[LDA] In3GaSbAs3 in Amm2: formation energy = -0.18 eV/atom
[HSE06] Ba2SrCa7Cd2 in I4mm: formation energy = -0.09 eV/atom
[LDA] In2GaAl2Sb5 in I-4m2: formation energy = -0.14 eV/atom
[SevenNet-l3i5 (machine-learned potential)] MgHgSe2 in P3m1: formation energy = -0.71 eV/atom
[TM] MgTaRh2 in P4/mmm: formation energy = -0.51 eV/atom
[r2SCAN] K4AuHCl2 in P2/m: formation energy = -1.22 eV/atom
[r2SCAN] Pb2Cd2SeSTe2 in Pm: formation energy = -0.55 eV/atom
[HSE06] Ga2AlB3N2As4 in Cm: formation energy = -0.16 eV/atom
[PET-OMat-S (machine-learned potential)] Al3B2Sb5 in Imm2: formation energy = 0.18 eV/atom
[PET-OMAD-S (machine-learned potential)] AuRhSe2 in R-3m: formation energy = -0.26 eV/atom
[HSE06] CrMoNi8 in P4/m: formation energy = 0.28 eV/atom
[PBEsol] RuPt5 in Cmmm: formation energy = 0.02 eV/atom
[r2SCAN] AuIrSe2 in R-3m: formation energy = -0.28 eV/atom
[MS2] Ba2YAsO6 in Fm-3m (remark: doubtful: it includes the strain energy of another functional's geometry): formation energy = -2.81 eV/atom
[r²SCAN-L] Co2Sn2Si in P-3m1: formation energy = 0.00 eV/atom
[LDA] HfRuI2Br4 in C2/m: formation energy = -1.16 eV/atom
[PBEsol] Sn3Ge8Si in P3m1: formation energy = 0.07 eV/atom
[HSE06] TiSiTa2C4 in P2/m: formation energy = -0.34 eV/atom
[PBEsol] Nb2VS3 in R32: formation energy = -1.05 eV/atom
[LDA] La2Ni3Ge in P-6m2: formation energy = -0.51 eV/atom
[SevenNet-l3i5 (machine-learned potential)] TaW5 in Cmmm: formation energy = -0.08 eV/atom
[HSE06] Sc4Au6CuPd in I4mm: formation energy = -0.83 eV/atom
[r2SCAN] HfIrGa5 in P4/mmm: formation energy = -0.44 eV/atom
[PBEsol] CaLiSn in I4/mmm: formation energy = -0.50 eV/atom